Compound; Space group; Theory; Remark; E_f [eV/atom]
Pt4Pd5Au3; Cm; r2SCAN meta-GGA; -; 0.0
MgCdSnSeS2; Cm; PET-OMat-S (machine-learned potential); -; -0.7
AlF6Ni; C2/m; RPA@r²SCAN; -; -2.6
AuPt4; C2/m; r2SCAN meta-GGA; -; 0.0
AsBr2SbSr4; P2/m; PET-OMat-S (machine-learned potential); -; -1.6
ZrTiIr; Imma; DFT-LDA; doubtful: it includes the strain energy of another functional's geometry; -0.8
Ta2WV2C5; P3m1; rSCAN; doubtful: it includes the strain energy of another functional's geometry; -0.2
Hf2GaSb3; P-4m2; HSE06 hybrid DFT; -; -0.6
Hf2ReS3Te3; P3m1; PET-OMat-S (machine-learned potential); doubtful: it includes the strain energy of another functional's geometry; -0.7
ordered Sn0.25Si0.5Ge0.25; Imm2; r2SCAN meta-GGA; -; 0.1
Ga2N2NbTi3; P3m1; HSE06 hybrid DFT; -; -1.2
AgInSeS; I212121; HSE06 hybrid DFT; -; -0.5